InAl2P2As (P3m1, No. 156), strained +1.12% in shear between [1-100] and [11-20] / DFT (LDA) (remark: doubtful) / electron effective mass m* 0.34 m0
Cs2SnBr3I3 (R3m, No. 160), +2% (11-20) biaxial strain / DFT-PBEsol / electron effective mass m* 0.24 m0
CdZn4O5 (I-4m2, No. 119) / DFT-r2SCAN / electron effective mass m* 0.14 m0
Mg5S4Se (R3m, No. 160) / DFT-PBE / electron effective mass m* 0.24 m0
hafnium carbide (HfC) (P63mc, No. 186) / DFT-PBEsol / electron effective mass m* 0.41 m0
TaNbO5 (P2/m) / optB88-vdW (remark: doubtful) / electron effective mass m* 1.47 m0
MgGeO2 (P4mm, No. 99), 6 GPa / rev-vdW-DF2 (remark: doubtful) / electron effective mass m* 0.86 m0
Mg2Pd3O8 (P63mc) / DFT-PBEsol (remark: doubtful: the k-points may have missed a band edge, or a crossing of bands) / electron effective mass m* 1.35 m0
In5AlP6 (Cm, No. 8) / RPBE / electron effective mass m* 0.09 m0
GeHf2N4 (Pm, No. 6) / DFT-PBEsol / electron effective mass m* 0.41 m0
Ge3SiO8 (C2, No. 5), -0.8% (010) biaxial strain / DFT-r2SCAN / electron effective mass m* 0.51 m0
W4S7Se (P3m1, No. 156), [11-20] axis strained by -3%, remaining dimensions unchanged / optB88-vdW (remark: doubtful) / electron effective mass m* 0.55 m0